When a free-standing (101) film of 5 cation layers cut from tetragonal (P42/nmc) HfO2 (indexed on a 3.6 × 3.6 × 5.2 Å cell, with 1 NH3 taken up on each face per 45 Å² cell) is calculated with one-shot HSE06 on r2SCAN+rVV10 orbitals and geometries (remark: not checked against measurements; it may have no barrier to the lower form; only metastable), the surface energy (mean of both faces, relative to the crystal and free NH3 at 0 K) is 0.77 J/m2, the energy relative to the bulk monoclinic (P21/c) phase and free NH3 at 0 K is 369.2 meV per cation and the energy change from the bare film (per NH3 taken up, negative if favorable) is -1.218 eV.

We ran PBEsol on r2SCAN+rVV10 geometries on an M-phase (P21/c) Hf0.5Zr0.5O2 (100) film with 6 layers of metal ions and vacuum on both sides (Hf and Zr in alternate planes, with 2 HF taken up on each face per 27 Å² cell) (remark: not checked against measurements) and found that its surface energy (mean of both faces, relative to the crystal and free HF at 0 K) is -0.75 J/m2, its energy relative to the bulk monoclinic (P21/c) phase and free HF at 0 K is -213.1 meV per cation and its energy change from the bare film (per HF taken up, negative if favorable) is -2.092 eV.